DFT results

[RPBE] MgRuGe(001) surface [#129]: H adsorption energy (RPBE) = 0.16 eV